DFT results

crystal	space group	system	functional	remark	result
MnAlO(PO4)	P21/c	at 600 K	r2SCAN+U	-	lattice component of thermal conductivity (κ$_l$) 2.7 W/m-K; lattice thermal conductivity κ$_l$ in the absence of isotopic disorder 2.7 W/m-K; lattice contribution to the thermal conductivity with 100 nm grains 2.2 W/m-K; lattice component of thermal diffusivity 0.98 mm²/s; isochoric heat capacity per unit volume 2.73 MJ/(m³ K); heat-capacity-weighted anharmonic phonon linewidth as a percentage of frequency 4.2
monoclinic PtP$_2$O$_7$	P2$_1$/c	evaluated at temperature T = 600 K	r²SCAN	-	lattice component of thermal conductivity (κ$_l$) 3.6 W/m-K; lattice thermal conductivity κ$_l$ in the absence of isotopic disorder 3.6 W/m-K; lattice contribution to the thermal conductivity with 100 nm grains 2.6 W/m-K; lattice component of thermal diffusivity 1.2 mm²/s; isochoric heat capacity per unit volume 2.88 MJ/(m³ K); heat-capacity-weighted anharmonic phonon linewidth as a percentage of frequency 3.1
orthorhombic Ba$_2$Sc$_2$O$_5$	Pbam	evaluated at temperature T = 600 K	r²SCAN	-	lattice component of thermal conductivity (κ$_l$) 2.4 W/m-K; lattice thermal conductivity κ$_l$ in the absence of isotopic disorder 2.4 W/m-K; lattice contribution to the thermal conductivity with 100 nm grains 2.0 W/m-K; lattice component of thermal diffusivity 0.95 mm²/s; isochoric heat capacity per unit volume 2.52 MJ/(m³ K); heat-capacity-weighted anharmonic phonon linewidth as a percentage of frequency 5.5
tetragonal LiZnPSe$_4$	I-4	evaluated at temperature T = 600 K	r2SCAN+rVV10	-	lattice component of thermal conductivity (κ$_l$) 1.2 W/m-K; lattice thermal conductivity κ$_l$ in the absence of isotopic disorder 1.2 W/m-K; lattice contribution to the thermal conductivity with 100 nm grains 0.96 W/m-K; lattice component of thermal diffusivity 0.73 mm²/s; isochoric heat capacity per unit volume 1.66 MJ/(m³ K); heat-capacity-weighted anharmonic phonon linewidth as a percentage of frequency 6.6
monoclinic AgCdInS$_3$	Cm	evaluated at temperature T = 300 K	r2SCAN+rVV10	-	lattice component of thermal conductivity (κ$_l$) 1.1 W/m-K; lattice thermal conductivity κ$_l$ in the absence of isotopic disorder 1.1 W/m-K; lattice contribution to the thermal conductivity with 100 nm grains 0.85 W/m-K; lattice component of thermal diffusivity 0.69 mm²/s; isochoric heat capacity per unit volume 1.56 MJ/(m³ K); heat-capacity-weighted anharmonic phonon linewidth as a percentage of frequency 3.6
monoclinic Ca$_2$AlVO$_5$	Cm	evaluated at temperature T = 600 K	r2SCAN+U	-	a-axis lattice thermal conductivity 2.6 W/m-K; lattice thermal conductivity along the b axis 2.1 W/m-K; κ$_{ph}$ ∥ c 2.7 W/m-K
Cs4BiSbCl12	I41/amd	at 300 K	r2SCAN+rVV10	-	a-axis lattice thermal conductivity 0.36 W/m-K; lattice thermal conductivity along the b axis 0.36 W/m-K; κ$_{ph}$ ∥ c 0.41 W/m-K
wurtzite BeS	P6$_3$mc	evaluated at temperature T = 600 K	r²SCAN	-	a-axis lattice thermal conductivity 49 W/m-K; lattice thermal conductivity along the b axis 49 W/m-K; κ$_{ph}$ ∥ c 48 W/m-K
rhombohedral KScSeS	R3m	evaluated at temperature T = 600 K	r²SCAN	-	a-axis lattice thermal conductivity 2.6 W/m-K; lattice thermal conductivity along the b axis 2.6 W/m-K; κ$_{ph}$ ∥ c 1.4 W/m-K
orthorhombic Al$_4$SnO$_7$	Pmn2$_1$	evaluated at temperature T = 300 K	r²SCAN	-	lattice component of thermal conductivity (κ$_l$) 8.0 W/m-K; lattice thermal conductivity κ$_l$ in the absence of isotopic disorder 8.1 W/m-K; lattice contribution to the thermal conductivity with 100 nm grains 4.5 W/m-K; lattice component of thermal diffusivity 3.9 mm²/s; isochoric heat capacity per unit volume 2.06 MJ/(m³ K); heat-capacity-weighted anharmonic phonon linewidth as a percentage of frequency 1.0
tetragonal Ta$_2$Co$_2$AlSb	I-42d	evaluated at temperature T = 600 K	r²SCAN	-	lattice component of thermal conductivity (κ$_l$) 8.2 W/m-K; lattice thermal conductivity κ$_l$ in the absence of isotopic disorder 8.2 W/m-K; lattice contribution to the thermal conductivity with 100 nm grains 5.2 W/m-K; lattice component of thermal diffusivity 3.3 mm²/s; isochoric heat capacity per unit volume 2.46 MJ/(m³ K); heat-capacity-weighted anharmonic phonon linewidth as a percentage of frequency 1.1
orthorhombic Li$_6$Sr$_3$Nb$_2$O$_{11}$	Pmma	evaluated at temperature T = 300 K	r²SCAN	-	a-axis lattice thermal conductivity 2.5 W/m-K; lattice thermal conductivity along the b axis 2.4 W/m-K; κ$_{ph}$ ∥ c 2.1 W/m-K
KLiS	P4/nmm	at 600 K	r²SCAN	-	lattice component of thermal conductivity (κ$_l$) 1.6 W/m-K; lattice thermal conductivity κ$_l$ in the absence of isotopic disorder 1.6 W/m-K; lattice contribution to the thermal conductivity with 100 nm grains 1.4 W/m-K; lattice component of thermal diffusivity 0.87 mm²/s; isochoric heat capacity per unit volume 1.87 MJ/(m³ K); heat-capacity-weighted anharmonic phonon linewidth as a percentage of frequency 7.6
tetragonal MgFeRhO$_4$	P4$_1$22	evaluated at temperature T = 300 K	r2SCAN+U	-	lattice component of thermal conductivity (κ$_l$) 25 W/m-K; lattice thermal conductivity κ$_l$ in the absence of isotopic disorder 25 W/m-K; lattice contribution to the thermal conductivity with 100 nm grains 9.7 W/m-K; lattice component of thermal diffusivity 8.7 mm²/s; isochoric heat capacity per unit volume 2.82 MJ/(m³ K); heat-capacity-weighted anharmonic phonon linewidth as a percentage of frequency 1.0
D022 NbNi$_3$	-	evaluated at temperature T = 600 K	r²SCAN	metallic, and in good metals electrons carry most of the heat; by r2SCAN, their part is 66 W/(m K) at 300 K; the lattice part leaves out scattering by electrons, so may be too high	lattice component of thermal conductivity (κ$_l$) 10 W/m-K; lattice thermal conductivity κ$_l$ in the absence of isotopic disorder 11 W/m-K; lattice contribution to the thermal conductivity with 100 nm grains 8.5 W/m-K; lattice component of thermal diffusivity 3.0 mm²/s; isochoric heat capacity per unit volume 3.37 MJ/(m³ K); heat-capacity-weighted anharmonic phonon linewidth as a percentage of frequency 1.2
hP12-WB$_2$	P6$_3$/mmc	evaluated at temperature T = 600 K	r²SCAN	metallic, and in good metals electrons carry most of the heat; by r2SCAN, their part is 64 W/(m K) at 300 K; the lattice part leaves out scattering by electrons, so may be too high	a-axis lattice thermal conductivity 31 W/m-K; lattice thermal conductivity along the b axis 31 W/m-K; κ$_{ph}$ ∥ c 19 W/m-K
brownmillerite-type Sr$_2$In$_2$O$_5$	-	evaluated at temperature T = 300 K	r²SCAN	-	a-axis lattice thermal conductivity 2.4 W/m-K; lattice thermal conductivity along the b axis 2.5 W/m-K; κ$_{ph}$ ∥ c 2.6 W/m-K
double perovskite Ca$_2$MgWO$_6$	-	evaluated at temperature T = 600 K	r²SCAN	-	a-axis lattice thermal conductivity 2.8 W/m-K; lattice thermal conductivity along the b axis 2.6 W/m-K; κ$_{ph}$ ∥ c 2.9 W/m-K
NiMoO4	Cmcm	at 600 K	r2SCAN+U	-	a-axis lattice thermal conductivity 5.2 W/m-K; lattice thermal conductivity along the b axis 4.5 W/m-K; κ$_{ph}$ ∥ c 4.3 W/m-K
monoclinic Mg$_2$Sn$_3$O$_8$	C2/m	evaluated at temperature T = 600 K	r²SCAN	-	lattice component of thermal conductivity (κ$_l$) 5.9 W/m-K; lattice thermal conductivity κ$_l$ in the absence of isotopic disorder 6.0 W/m-K; lattice contribution to the thermal conductivity with 100 nm grains 4.1 W/m-K; lattice component of thermal diffusivity 1.9 mm²/s; isochoric heat capacity per unit volume 3.08 MJ/(m³ K); heat-capacity-weighted anharmonic phonon linewidth as a percentage of frequency 3.7
monoclinic Pt$_3$Si	-	evaluated at temperature T = 600 K	r²SCAN	metallic, and in good metals electrons carry most of the heat; by r2SCAN, their part is 26 W/(m K) at 300 K; the lattice part leaves out scattering by electrons, so may be too high	a-axis lattice thermal conductivity 1.8 W/m-K; lattice thermal conductivity along the b axis 1.1 W/m-K; κ$_{ph}$ ∥ c 1.6 W/m-K
Ba2SeS	R-3m	at 600 K	r2SCAN+rVV10	-	lattice component of thermal conductivity (κ$_l$) 2.5 W/m-K; lattice thermal conductivity κ$_l$ in the absence of isotopic disorder 2.5 W/m-K; lattice contribution to the thermal conductivity with 100 nm grains 1.9 W/m-K; lattice component of thermal diffusivity 2.1 mm²/s; isochoric heat capacity per unit volume 1.20 MJ/(m³ K); heat-capacity-weighted anharmonic phonon linewidth as a percentage of frequency 4.1
V7S8	P-1	at 300 K	r²SCAN	-	lattice component of thermal conductivity (κ$_l$) 8.8 W/m-K; lattice thermal conductivity κ$_l$ in the absence of isotopic disorder 8.8 W/m-K; lattice contribution to the thermal conductivity with 100 nm grains 5.3 W/m-K; lattice component of thermal diffusivity 3.9 mm²/s; isochoric heat capacity per unit volume 2.26 MJ/(m³ K); heat-capacity-weighted anharmonic phonon linewidth as a percentage of frequency 0.83
monoclinic MgPTe$_3$	C2/m	evaluated at temperature T = 300 K	r2SCAN+rVV10	-	lattice component of thermal conductivity (κ$_l$) 2.2 W/m-K; lattice thermal conductivity κ$_l$ in the absence of isotopic disorder 2.2 W/m-K; lattice contribution to the thermal conductivity with 100 nm grains 1.5 W/m-K; lattice component of thermal diffusivity 1.7 mm²/s; isochoric heat capacity per unit volume 1.27 MJ/(m³ K); heat-capacity-weighted anharmonic phonon linewidth as a percentage of frequency 2.4
monoclinic Ho$_2$HgO$_4$	C2/m	evaluated at temperature T = 600 K	r²SCAN	-	lattice component of thermal conductivity (κ$_l$) 2.6 W/m-K; lattice thermal conductivity κ$_l$ in the absence of isotopic disorder 2.6 W/m-K; lattice contribution to the thermal conductivity with 100 nm grains 2.0 W/m-K; lattice component of thermal diffusivity 0.96 mm²/s; isochoric heat capacity per unit volume 2.70 MJ/(m³ K); heat-capacity-weighted anharmonic phonon linewidth as a percentage of frequency 5.1
monoclinic Mn$_6$OF$_{11}$	C2	evaluated at temperature T = 300 K	r2SCAN+U	-	a-axis lattice thermal conductivity 3.4 W/m-K; lattice thermal conductivity along the b axis 3.4 W/m-K; κ$_{ph}$ ∥ c 2.9 W/m-K
RbSn4S8	C2/m	at 300 K	r2SCAN+rVV10	metallic, and in good metals electrons carry most of the heat; the lattice part leaves out scattering by electrons, so may be too high	lattice component of thermal conductivity (κ$_l$) 2.3 W/m-K; lattice thermal conductivity κ$_l$ in the absence of isotopic disorder 2.3 W/m-K; lattice contribution to the thermal conductivity with 100 nm grains 1.8 W/m-K; lattice component of thermal diffusivity 1.8 mm²/s; isochoric heat capacity per unit volume 1.29 MJ/(m³ K); heat-capacity-weighted anharmonic phonon linewidth as a percentage of frequency 2.9
orthorhombic WOF$_3$	P2$_1$2$_1$2$_1$	evaluated at temperature T = 600 K	r2SCAN+U	-	a-axis lattice thermal conductivity 1.0 W/m-K; lattice thermal conductivity along the b axis 1.9 W/m-K; κ$_{ph}$ ∥ c 1.3 W/m-K
orthorhombic ZnMnGeO$_4$	Pnma	evaluated at temperature T = 300 K	r2SCAN+U	-	a-axis lattice thermal conductivity 1.8 W/m-K; lattice thermal conductivity along the b axis 3.7 W/m-K; κ$_{ph}$ ∥ c 4.3 W/m-K
orthorhombic GaTeCl	Pnnm	evaluated at temperature T = 600 K	r2SCAN+rVV10	-	lattice component of thermal conductivity (κ$_l$) 1.0 W/m-K; lattice thermal conductivity κ$_l$ in the absence of isotopic disorder 1.0 W/m-K; lattice contribution to the thermal conductivity with 100 nm grains 0.84 W/m-K; lattice component of thermal diffusivity 0.71 mm²/s; isochoric heat capacity per unit volume 1.42 MJ/(m³ K); heat-capacity-weighted anharmonic phonon linewidth as a percentage of frequency 5.0
TlInS$_2$-III	-	evaluated at temperature T = 300 K	r²SCAN	-	a-axis lattice thermal conductivity 1.5 W/m-K; lattice thermal conductivity along the b axis 1.5 W/m-K; κ$_{ph}$ ∥ c 0.91 W/m-K
orthorhombic CuAuS	Cmcm	evaluated at temperature T = 300 K	r²SCAN	-	lattice component of thermal conductivity (κ$_l$) 3.0 W/m-K; lattice thermal conductivity κ$_l$ in the absence of isotopic disorder 3.0 W/m-K; lattice contribution to the thermal conductivity with 100 nm grains 2.3 W/m-K; lattice component of thermal diffusivity 1.6 mm²/s; isochoric heat capacity per unit volume 1.85 MJ/(m³ K); heat-capacity-weighted anharmonic phonon linewidth as a percentage of frequency 3.3